First-principles data

single-silanol-terminated (101) surface of α-cristobalite SiO$_2$ with a hydroxyl density of 4.9 nm⁻², etch step (*O)SiCl3 + HCl(g) → *OH + SiCl4(g) (HCl breaking the last Si-O back bond; once the site has reacted with 2 HCl), cell area 1.63 nm²; HSE06-D3(BJ)//r²SCAN+rVV10 (remark: not checked against measurements); binding energy of the reactant to the surface (negative if bound): -0.50 eV; E$_{rxn}$ (non-interacting products minus non-interacting reactants): 0.53 eV; adsorbed product complex energy with respect to the isolated reactants: 0.08 eV; energy required to desorb the volatile reaction product: 0.45 eV
bare Ge(100)-p(2×2), buckled-dimer reconstruction, reaction AlMe3 → AlMe2* + Me* (dissociative adsorption), 1.28 nm² supercell; RPBE//r²SCAN+rVV10 (remark: not checked against measurements; a more strongly bound state lies off this path); binding energy before reaction (negative if bound): 0.25 eV